First-principles data

r²SCAN+rVV10 run on clean Ru(0001), band of the skeletal bend at C bonded to O and W (mixed with the skeletal bend at W bonded to four C and four Ru; the lower in wavenumber of 2 such; 2 modes per cell) at the reacting site after the step W(CO)5* → W(CO)4* + CO* (earlier: W(CO)6 dissociates at its bond to CO), 1.0 nm² cell (remark: such values missed their lab check in r2SCAN+rVV10; the product may have lower forms) finished: lowest harmonic normal-mode frequency within the band = 367 cm⁻¹, ω_harm (highest mode of the band) = 394 cm⁻¹
r²SCAN+rVV10 run on clean Ir(111), band of the umbrella of CH3 bonded to N (mixed with the antisymmetric deformation of CH3 bonded to N; 3 modes per cell) at the reacting site before the step NMe2* + H* → HNMe2 (earlier: HNMe2 dissociates at a bond to H), 1.0 nm² cell (remark: such values missed their lab check in r2SCAN+rVV10) finished: lowest harmonic normal-mode frequency within the band = 1408 cm⁻¹, ω_harm (highest mode of the band) = 1439 cm⁻¹
r²SCAN+rVV10 run on α-cristobalite SiO2(101) with 4.9 single silanols per nm², band of the antisymmetric N-C stretch of CH3 bonded to N (2 modes per cell) at the reacting site after the step Al-O-H* + Hf(NMe2)4 → Al-O-Hf(NMe2)3* + HNMe2 (earlier: AlMe3 monomer binds at O-H and loses Me as CH4, then H2O replaces the grafted group's Me with OH, releasing CH4 (twice)), 1.6 nm² cell (remark: such values missed their lab check in r2SCAN+rVV10; the product may have lower forms) finished: lowest harmonic normal-mode frequency within the band = 1163 cm⁻¹, ω_harm (highest mode of the band) = 1177 cm⁻¹
r²SCAN+rVV10 run on NH2/NH-terminated β-Si3N4(0001) (6.0 NH2 nm⁻², 6.0 NH nm⁻²), band of the rock of CH3 bonded to C (mixed with the rock of CH3 bonded to N; the higher in wavenumber of 2 such; 2 modes per cell) at the reacting site before the step N-Hf(NH2)(NEtMe)2* + NH3 → N-Hf(NH2)2(NEtMe)* + HNEtMe (earlier: Hf(NEtMe)4 binds at N-H and loses NEtMe as HNEtMe, then NH3 replaces the grafted group's NEtMe with NH2, releasing HNEtMe), 1.5 nm² cell (remark: such values missed their lab check in r2SCAN+rVV10) finished: lowest harmonic normal-mode frequency within the band = 1086 cm⁻¹, ω_harm (highest mode of the band) = 1096 cm⁻¹
r²SCAN+rVV10 run on hydroxylated α-Al2O3(0001), with 15.3 bridging OH per nm², band of the rock of CH3 bonded to C (mixed with the twist of CH2 bonded to C and Zn; wag of CH2 bonded to C and Zn; the lower in wavenumber of 2 such; 2 modes per cell) at the reacting site after the step O-SiMe3* + ZnEt2 → O-ZnEt* + SiMe3Et (earlier: SiMe3(NMe2) binds at O-H and loses NMe2 as HNMe2), 1.4 nm² cell (remark: such values missed their lab check in r2SCAN+rVV10; the product may have lower forms) finished: lowest harmonic normal-mode frequency within the band = 937 cm⁻¹, ω_harm (highest mode of the band) = 958 cm⁻¹
r²SCAN+rVV10 run on bare Rh(111), band of the bend of CH bonded to two C and Co (mixed with the C-C stretch of CH bonded to two C and Co; the 3rd highest in wavenumber of 6 such; 2 modes per cell) at the reacting site after the step CoCp(CO)2 → Co(C5H5)(CO)* + CO*, 1.0 nm² cell (remark: such values missed their lab check in r2SCAN+rVV10; the product may have lower forms) finished: lowest harmonic normal-mode frequency within the band = 1061 cm⁻¹, ω_harm (highest mode of the band) = 1069 cm⁻¹
r²SCAN+rVV10 run on hydroxylated m-HfO2(-111) with 2.3 terminal and 2.3 bridging OH groups per nm², band of the rock of CH3 bonded to In (the higher in wavenumber of 2 such; 2 modes per cell) at the reacting site after the step O-H* + InMe3 → O-InMe2* + CH4, 1.3 nm² cell (remark: such values missed their lab check in r2SCAN+rVV10; noisy force constants; the product may have lower forms) finished: lowest harmonic normal-mode frequency within the band = 716 cm⁻¹, ω_harm (highest mode of the band) = 729 cm⁻¹, harmonic frequency (E ⊥ surface) = 728 cm⁻¹, harmonic frequency ω as probed by a surface-parallel IR field = 718 cm⁻¹
r²SCAN+rVV10 run on hydroxylated bixbyite Y2O3(111) surface with 3.1 bridging OH/nm², band of the bend of OH bonded to three Y (the lower in wavenumber of 2 such; 2 modes per cell) at the reacting site before the step O-H* + MoO2Cl2 → O-MoO2Cl* + HCl, 1.9 nm² cell (remark: such values missed their lab check in r2SCAN+rVV10) finished: lowest harmonic normal-mode frequency within the band = 494 cm⁻¹, ω_harm (highest mode of the band) = 518 cm⁻¹